Simulation summary

Within r2SCAN-D4//rev-vdW-DF2, gaseous Zn2Cl4 in the saturated vapor over solid ZnCl2 (layered P42/nmc phase, primitive cell with Z = 2) (remark: the same calculation in rev-vdW-DF2 missed its lab check on differences between like compounds; melting and decomposition are ignored) is found to have an amount fraction at the temperature at which the equilibrium vapour pressure is 1 Torr of 0.017.